## alpha-FeF3, (11-20)-oriented surface, outermost layer 2 F, subsurface F
r2SCAN+U results
moment within spheres of topmost atoms (Fe): 3.83 μB

## rhombohedral F6 Mg1 Rh1 (space group R-3, rhombohedral), (01-12)-oriented surface, outermost layer half a plane of F, subsurface 2 F and MgRh
DFT-r2SCAN results
moment within spheres of topmost atoms (Rh): 0.56 μB

## monoclinic Co1 Cu1 O8 P2 (space group P2_1/m, monoclinic), (10-1)-oriented surface, outermost layer 3 O, subsurface Co
DFT-r2SCAN results
moment within spheres of topmost atoms (Co): 2.82 μB

## CrH2 (space group I4/mmm), (100) surface, ending in CrH2 over CrH2
DFT-r2SCAN results
moment within spheres of topmost atoms (Cr): 2.78 μB

## pyroxene NaGe2VO6, (110)-oriented surface, outermost layer O, subsurface VO
r2SCAN+U results
moment within spheres of topmost atoms (V): 1.45 μB

## 6H-Ba3CaRu2O9, (10-10)-oriented surface, outermost layer 2 Ba (out of Ba2Ru2), subsurface 2 O, 2 O, 2 Ru (out of Ba2Ru2) and 4 O
DFT-r2SCAN results
moment within spheres of topmost atoms (Ru): 1.32 μB

## trigonal Ba1 O6 Ru1 Ti1 (space group P312, trigonal), (0001)-oriented surface, outermost layer half a plane of Ba, subsurface 3 O
DFT-r2SCAN results
moment within spheres of topmost atoms (Ru): 0.97 μB

## Ag3MgF6 (space group P21/c), (001) surface, ending in Ag over F
DFT-r2SCAN results
moment within spheres of topmost atoms (Ag): 0.02 μB

## Na2Ni(SO4)2·4H2O (space group P21/c), (011) surface, ending in half a plane of O over half a plane of O, half a plane of O and Na
r2SCAN+U results
moment within spheres of topmost atoms (Ni): 1.73 μB

## monoclinic Co1 Fe2 Se4 (space group C2/m, monoclinic), (20-1)-oriented surface, outermost layer Se, subsurface Se and Fe
DFT-r2SCAN results
moment within spheres of topmost atoms (Fe): 2.92 μB
moment within spheres of topmost atoms (Co): 1.74 μB

## hexagonal B2 Fe3 U1 (space group P6/mmm, hexagonal), (11-20)-oriented surface, outermost layer half a plane of Fe, subsurface UFeB2
DFT-r2SCAN results
moment within spheres of topmost atoms (Fe): 2.55 μB
moment within spheres of topmost atoms (U): 2.21 μB

## trigonal Mg2 Rh3 Te1 (space group P-3m1, trigonal), (10-10)-oriented surface, outermost layer half a plane of RhTe, subsurface MgRh
DFT-r2SCAN results
moment within spheres of topmost atoms (Rh): 0.11 μB